[r2SCAN ΔSCF on r2SCAN+rVV10 geometries] clean Rh(111) surface, surface Rh atom (bonded to 9 Rh, and to Si of the adsorbate; level with the adsorbate-free surface's top heavy atom; one of 2 alike) beside reacted SiBr4 (split into BrSi (on Rh) and 3 × Br (on Rh)), coverage 1.01 per nm² (remark: its lab check passed, but had no case like this; other products may be lower): E_B(Rh 3d5/2) (E_F = 0, calibrated to one experimental line) = 306.97 eV, Rh 3d5/2 CLS relative to the substrate component = -0.25 eV, initial-state component of the Rh 3d5/2 binding energy shift with respect to the substrate line = -0.47 eV, final-state (screening) contribution to the Rh 3d5/2 binding energy shift from the substrate line = 0.22 eV